Calculated properties

ordered Sn0.125Si0.375Ge0.5 (space group Pmm2)
functional: GFN1-xTB (tight binding)
V/N: 24.1 Å³/atom

dihafnium nitride (space group P42/mnm), +1% strain applied along the [001] axis
functional: r2SCAN
theoretical Eg: 0.00 eV